AlInZnO4 (Cmcm), neutral Vac(O) (next to 1 Al, 1 In and 1 Zn), 28-atom cell by r2SCAN meta-GGA → calculated largest gap near EF 2.107 eV, calculated highest occupied to lowest unoccupied eigenvalue gap 2.107 eV
Pd2P (Cmc2_1), Te(P) (9-fold site), 8.33% Te by HSE06 hybrid DFT → electronic density of states near the Fermi level (within about 0.4 eV) 0.250 states/eV per atom